tetragonal double perovskite WZnSr2O6 / DFT (r2SCAN) / m_e* (DOS) 3.9 m₀ / effective density of states at the conduction band edge at room temperature 2e+20 per cm³ / energy separation between the two lowest conduction bands 0.41 eV / effective mass of holes 1.1 m₀ / effective hole mass for density of states calculations 6.1 m₀ / effective density of states in the valence band at room temperature 3.8e+20 per cm³
triclinic MnHg2TlCl8 in P-1 / r²SCAN+U+rVV10 / valence-band separation E_v1 − E_v2 within the VBM spin channel 0.06 eV
monoclinic ZnLa6Se5 in C2/m / r²SCAN+rVV10 / σ_abs/V for a small spherical nanoparticle in water at λ = 400–700 nm 26 μm²/μm³ / σ_abs/V for a small spherical nanoparticle in water at λ = 700–1350 nm 13 μm²/μm³
tetragonal KBH4 in P4_2/nmc / DFT (r2SCAN) / G-modulus 10.1 GPa / E-modulus 25.1 GPa / transverse contraction ratio 0.25 / mass density 1.25 g/cm3 / hydrostatic bulk modulus 16.5 GPa / universal anisotropy 1.1 [measured: KBH4 (Fm-3m): density 1.17 g/cm³]
triclinic CuH8C10O4F6 in P-1 / r²SCAN+rVV10 shifted to the HSE06 gap / direct optical absorption onset E_onset at 1 μm⁻¹ 4.78 eV / computed absorption threshold measured from the band-gap energy 0.92 eV / direct optical absorption onset E_onset at 10 μm⁻¹ 4.81 eV / direct optical absorption coefficient α at λ = 589 nm 0.00 per μm / theoretical maximum power conversion efficiency of a 0.5 μm thick solar cell from direct absorption 0.0 %
C14H20Br2O2 in P21/c / r²SCAN+rVV10 / mean Bader atomic volume of carbon 8.9 Å³ / mean Bader atomic volume of hydrogen 6.7 Å³ / mean Bader atomic volume of oxygen 13.4 Å³ / mean Bader atomic volume of bromine 33.9 Å³
trigonal Na2KRbO2 in P-3m1 / r²SCAN shifted to the HSE06 gap / refractive index n (λ → ∞) 1.71 / high-frequency dielectric constant ε_∞ 2.91 / refractive index at 589 nm 1.76 / birefringence Δn at long wavelengths 0.118 / 589 nm birefringence 0.146 / Abbe no. 17
orthorhombic V3Zr2Ge4 in Pnma / DFT (r2SCAN) / Ge 4p orbital occupancy per atom 3.0 / centroid of the occupied Ge 4p PDOS (E_F = 0) -3.68 eV
monoclinic CeCa3Na2Se6 in C2/m / r²SCAN+rVV10 / formation energy per atom -2.0 eV atom⁻¹
trigonal Al5Ga in P-3m1 / DFT (r2SCAN) / 450 nm reflectance 91 % / 550 nm reflectance 90 % / 633 nm reflectance 89 % / 650 nm reflectance 88 %
tetragonal BiAl2Y5 in I4/mcm / DFT (r2SCAN) / CIE 1976 lightness 73 / CIELAB a* (+ red, − green) 1 / CIELAB b* 10 / CIELAB chroma C* 10
tetragonal InSc5Si2 in I4/mcm / DFT (r2SCAN) / density of electronic states at ε_F 0.68 per eV per atom